- ScTiLa2O6 (P4/mmm): PBEsol E_form -3.34 eV atom⁻¹
- CdMg5O6 (Cm): MACE-MPA-0 (machine-learned potential) E_form -2.47 eV atom⁻¹